Simulation summary

[DFT (LDA)] VSe2, nanosheet: magnetic moment per atom = 0.2 μB/atom
[PET-OMat-S (machine-learned potential)] La3InB (space group Pm-3m, No. 221), on the lattice of La3InC: arithmetic mean of the Voigt and Reuss shear moduli = 19.71 GPa, VRH-averaged elastic modulus E = 52.52 GPa, elastic stiffness constant C11 = 77.30 GPa, elastic stiffness constant C12 = 39.53 GPa, elastic stiffness constant C44 = 20.28 GPa, Poisson's ratio (Hill) = 0.332
[SCAN] MgRh6P4 (space group P-6m2, No. 187), +2% biaxial strain in the (0001) plane: density of states within about 0.4 eV of the Fermi energy = 0.432 states/eV per atom
[DFT-PBEsol] MnFeGe (space group P6_3/mmc, No. 194), -1% biaxial strain in the (0001) plane: out-of-plane strain normal to (0001) = 0.499 %
[DFT-PBE] GaAlAsSb (space group R3m, No. 160), +0.5% uniaxial strain along [0001]: average volume per atom = 27 Å³/atom
[DFT-PBEsol] CoNi3B2 (space group Fmm2, No. 42), +1% uniaxial strain along [001]: density of states within about 0.2 eV of the Fermi energy = 0.742 states/eV per atom, electron spin polarization in an energy window around E_F = -15.01 %, largest single-site spin moment (m_max) = 0.517 μB, ΔE vs. the undeformed cell = 1.025 meV atom⁻¹, uniaxial stress (tension positive) = 3.646 GPa
[DFT-PBEsol] Zr2CTl (space group P6_3/mmc, No. 194): bulk modulus B = 128 GPa
[PET-OMat-S (machine-learned potential)] Sc2GaN3 (space group I4/mmm): lowest zone-center optical phonon frequency (negative if imaginary) = -54.17 cm⁻¹
[DFT-PBE] wurtzite AlN (space group P63mc), -1.6% uniaxial strain along [11-20]: mean high-frequency relative permittivity = 4.513; vs observed: unstrained AlN (P63mc): electronic permittivity 4.6
[DFT-PBEsol] chalcostibite-type CuSbSe2, +3% biaxial strain in the (001) plane, other dimensions held: hole eff. mass (directional harmonic avg.) = 1.486 m0
[PET-OMAD-S (machine-learned potential)] TaVS5 (space group Pm, No. 6): average volume per atom = 21 Å³/atom
[MACE-MPA-0 (machine-learned potential)] AuAg8In2Sb (space group Amm2, No. 38), -0.8% biaxial strain in the (001) plane: ΔE vs. the undeformed cell = 0.624 meV atom⁻¹, average in-plane stress (tensile positive) = -0.634 GPa
[DFT-PBEsol] Os4GeSi3 (space group R3), -1.5% biaxial strain in the (11-20) plane: length of lattice vector c = 8.240 Å, calculated density = 14.16 g cm⁻³, mean nearest-neighbor separation = 2.391 Å, minimum first-shell distance around Os = 2.368 Å, longest Os bond length in the first coordination shell = 2.959 Å, out-of-plane strain normal to (11-20) = 1.203 %
[PBE+D3] Zn8S7Se (space group P3m1, No. 156): hole eff. mass (directional harmonic avg.) = 0.434 m0
[LAK] Cd3In2O6 (space group R3m, No. 160): computed smallest direct gap = 0.597 eV
[DFT-PBEsol] TiSiO4 (space group P6_3mc, No. 186) (remark: doubtful): hole eff. mass (directional harmonic avg.) = 1.788 m0